{"formula": "H-terminated 4H-SiC(0001) (one H per surface Si atom)", "case": "reaction Si-H* + Ru(dmbd)(CO)3 → Si-Ru(CO)3(dmbd·H)* (Ru(dmbd)(CO)3 = tricarbonyl(2,3-dimethylbutadiene)ruthenium), 0.98 nm² cell", "xc": "r2SCAN+rVV10", "remark": "on the hexagonally stacked one of this polytype's two terraces", "interatomic distance across the newly formed H–C bond in the relaxed product [angstrom]": 1.14, "interatomic distance across the newly formed Ru–Si bond in the relaxed product [angstrom]": 2.85}
{"formula": "rutile SnO2(110) with 4.7 nm⁻² terminal OH and 4.7 nm⁻² bridging OH", "case": "reaction O-H* + Ru(dmbd)(CO)3 → O-Ru(CO)3(dmbd·H)* (Ru(dmbd)(CO)3 = tricarbonyl(2,3-dimethylbutadiene)ruthenium), 1.29 nm² cell", "xc": "r2SCAN+rVV10", "remark": "other bonds change too; sensitive to the slab's thickness", "interatomic distance across the newly formed H–C bond in the relaxed product [angstrom]": 1.08, "interatomic distance across the newly formed Ru–O bond in the relaxed product [angstrom]": 2.21}